CdPd2Gd [#194] / r2SCAN meta-GGA / magnetic moment per atom 1.81 μB/atom
CoYb3 [#62] / r2SCAN meta-GGA / magnetic moment per atom 0.00 μB/atom
L10 PtV / r2SCAN meta-GGA / magnetic moment per atom 0.00 μB/atom
NiI2O6 [#4] / r2SCAN meta-GGA / magnetic moment per atom 0.00 μB/atom
CrHfAs [#189] / r2SCAN meta-GGA / magnetic moment per atom 0.83 μB/atom
AmPdRa2O6 [#225] / r2SCAN meta-GGA / magnetic moment per atom 0.50 μB/atom
C4H12ORe [#15] / r2SCAN+rVV10 / magnetic moment per atom 0.00 μB/atom
AgBi6O20As4 [#2] / r2SCAN meta-GGA / magnetic moment per atom 0.03 μB/atom
Al2Pt9Co [#123] / r2SCAN meta-GGA / magnetic moment per atom 0.28 μB/atom
CeSbTe [#129] / r2SCAN+rVV10 / magnetic moment per atom 0.00 μB/atom
PtIr2V [#40] / r2SCAN meta-GGA / magnetic moment per atom 0.00 μB/atom
Sc4Ge2N [I4/mmm] / r2SCAN meta-GGA / magnetic moment per atom 0.10 μB/atom